Calculated properties

compound, space group, functional, remark, result, observed
GaFe3O6, Ia-3, r2SCAN+U, -, computed lowest direct bandgap 2.24 eV, -
MnPO4, C2/c, r2SCAN+U, -, G 63 GPa; Young's modulus E 153 GPa, -
BaO, P-43m, DD-r2SCANH with spin-orbit coupling, -, computed bandgap energy 3.26 eV, "BaO (phase not stated): band gap = 3.98 eV (2 K, direct, at X)"
CrAu2PtO6, Pc, r2SCAN+U, the magnetic order is undecided, magnetic moment 0.21 Bohr magnetons per atom, -